| Formula | Case | Method | Remark | Molecular surface concentration (2.25 or 4.51, whichever has the lower energy per molecule) [molecules/nm²] |
|---|---|---|---|---|
| clean monoclinic ZrO$_2$($\bar{1}$11) | ordered monolayer of the carboxylic acid C12H24O2 (R-COOH → RCOO* + H*, R = undecyl, H* on a surface anion) | optB88-vdW on rev-vdW-DF2 geometries | this kind of calculation missed its lab check | 2.25 |